Calculations on melt-quenched amorphous hafnium aluminum zirconium oxynitride (Hf0.36Al0.35Zr0.29O0.951N0.583) with r2SCAN+rVV10 (remark: a learned potential made the glass) yield a mean Born charge (Al) of 2.92 e, a mean Born charge (Hf) of 4.76 e, a mean Born charge (N) of -3.04 e, a mean Born charge (O) of -2.50 e and a mean Born charge (Zr) of 4.85 e.

With r2SCAN+rVV10, we obtain for melt-quenched amorphous Te0.66Si0.34 (remark: a learned potential made the glass) a mean Born charge (Si) of 1.65 e and a mean Born charge (Te) of -0.85 e.

With r2SCAN+rVV10, we obtain for amorphous Al64Sr22Hf7Si7 oxide (remark: a learned potential made the glass) a mean Born charge (Al) of 2.63 e, a mean Born charge (Hf) of 4.29 e, a mean Born charge (O) of -1.88 e, a mean Born charge (Si) of 3.05 e and a mean Born charge (Sr) of 2.47 e.

Calculations on melt-quenched amorphous Si0.76Sr0.14Al0.05B0.05Ox with r2SCAN+rVV10 (remark: a learned potential made the glass) yield a mean Born charge (Al) of 2.64 e, a mean Born charge (B) of 2.22 e, a mean Born charge (O) of -1.65 e, a mean Born charge (Si) of 3.16 e and a mean Born charge (Sr) of 2.42 e.